First-principles data

* C₁₀H₈Br₂Fe (P2₁): HSE12s calculated band gap 5.4 eV
* Fe₂MnNi (Fm3̄m): rVV10 calculated band gap 0.0 eV
* ε-NbN (P63/mmc), at 1.5 GPa, started as P63/mmc: DFT-HSE06 calculated band gap 0.0 eV [experiment: NbN (phase not stated) at ambient pressure: band gap 0 eV (a metal, no gap)]
* BiSb₃Te₃ (R3̄m): HSE06+D3(BJ) calculated band gap 0.0 eV
* GaB4AsSb4 (Cm), -3.6% biaxial strain in the (001) plane: optB88-vdW calculated band gap 0.0 eV
* ScTiPd (P6̄2m), fixed ScTiNi cell: DFT-HSE06 calculated band gap 0.0 eV
* Ti₅Au₇ (C2/m): PBEsol+SOC calculated band gap 0.0 eV
* BaSr₂Ti₃O₉ (P3̄m1), +0.8% strain applied along the [112̄0] axis: DFT-r2SCAN calculated band gap 2.2 eV
* SbN₉ (R3̄): r2SCAN+rVV10 calculated band gap 3.2 eV
* FeRuGa (Cm): PBEsol+DMFT (remark: not the ground state) calculated band gap 0.0 eV
* VCr₂InB₄ (Pmmm): DFT-r2SCAN calculated band gap 0.0 eV
* Ni₂Au₃CuSn₆ (P3̄1c), at 12 GPa: DFT-PBEsol calculated band gap 0.0 eV
* Fe₂CoGe (P4/mmm): rVV10 calculated band gap 0.0 eV
* MgBeMn₂Te₄ (Cm), +3% strain applied along the [010] axis: r2SCAN50 calculated band gap 4.9 eV
* MgSnC₂N₄ (R3̄m): evGW0@r2SCAN calculated band gap 3.2 eV
* Zn₅CdSiO₈ (Immm): WC calculated band gap 0.6 eV
* tetragonal SrCuO₂, +1.5% strain along [001], no Poisson relaxation: HISS calculated band gap 0.0 eV [experiment: unstrained SrCuO2 (phase not stated): optical gap 1.8 eV (charge-transfer gap)]
* MnSnCl₆ (P312), fixed MgSnCl₆ cell: PBEsol+U+SOC calculated band gap 1.2 eV
* Cu₂HgGeSTe₃ (Cm): PBEsol+D3 calculated band gap 0.0 eV
* PtGe₂SeTe₂ (Imm2): DFT (LDA) calculated band gap 0.0 eV
* Ta₇Mo (P4/mmm), -1% (001) biaxial strain: optPBE-vdW calculated band gap 0.0 eV
* BaCu₄Se₃ (Cmcm), -1.5% (100) biaxial strain: DFT-HSE06 calculated band gap 0.9 eV
* hexagonal InGaO3 (P63/mmc), +0.75% shear strain between [1-100] and [0001]: M06-HF calculated band gap 11.4 eV [experiment: unstrained InGaO3 (β-Ga2O3 type, C2/m): band gap 3.3 eV (approximate)]
* CsPdO₆Br (P312), fixed CsPdO₆I cell: DFT-HSE06 calculated band gap 2.7 eV